Within HSE06-D3(BJ)//r2SCAN+rVV10, the reaction Al-O-H* + TiCl4 → Al-O-TiCl3* + HCl (next cycle's ligand exchange; following O-H* + AlMe3 → O-AlMe2* + CH4 and then O-AlMe2* + H2O → O-AlMe(OH)* + CH4 and then O-AlMe(OH)* + H2O → O-Al(OH)2* + CH4; the grafted Al is bonded to one O and one OH of the surface) on α-cristobalite SiO2(101) with 4.9 single silanols per nm² (1.63 nm² cell) (remark: not checked against measurements; the starting surface has a lower form) is found to have an adsorption energy before reaction (negative if bound) of -1.19 eV, a reaction energy (from the separated reactants to the separated products) of -0.68 eV, a reaction energy (from the separated reactants to the adsorbed products, before desorption) of -0.87 eV and a desorption energy of the gaseous product of 0.19 eV.

The reaction Si-H* + WCl5 → Si-WCl4* + HCl (ligand exchange on a hydrogen-ended surface) on dimerized silicon (100)-(2×1) with one Si–H bond per dimer atom (A_cell = 1.18 nm²) was studied in r2SCAN+rVV10 (remark: not checked against measurements), where its adsorption energy before reaction (negative if bound) equals -0.79 eV, its reaction energy (from the separated reactants to the separated products) equals -0.11 eV, its reaction energy (from the separated reactants to the adsorbed products, before desorption) equals -0.07 eV and its desorption energy of the gaseous product equals -0.03 eV.

The reaction O-H* + SiH2Cl2 → O-SiH2Cl* + HCl (first ligand exchange) on germanium (100)-(2×1) surface passivated with one OH and one H per dimer, OH groups in a line on one side of the dimer row (in-plane supercell area 1.28 nm²) was studied in RPBE//r2SCAN+rVV10 (remark: not checked against measurements), where its adsorption energy before reaction (negative if bound) equals 0.39 eV, its reaction energy (from the separated reactants to the separated products) equals 0.17 eV, its reaction energy (from the separated reactants to the separated products, at the best site found) equals 0.17 eV, its reaction energy (from the separated reactants to the adsorbed products, before desorption) equals 0.29 eV and its desorption energy of the gaseous product equals -0.12 eV.

Within HSE06-D3(BJ)//r2SCAN+rVV10 with a CCSD(T) cluster correction, the reaction N-SiH2Me* + NH3 → N-SiHMe(NH2)* + H2 (co-reactant's ligand exchange; following N-H* + SiH3Me → N-SiH2Me* + H2; the grafted Si is bonded to one NH of the surface) on β-phase Si₃N₄(0001) at coverages of 6.0 NH₂ nm⁻² and 6.0 NH nm⁻² (A_cell = 1.50 nm²) (remark: not checked against measurements) is found to have an adsorption energy before reaction (negative if bound) of -0.29 eV, a reaction energy (from the separated reactants to the separated products) of -0.44 eV, a reaction energy (from the separated reactants to the adsorbed products, before desorption) of -0.51 eV and a desorption energy of the gaseous product of 0.06 eV.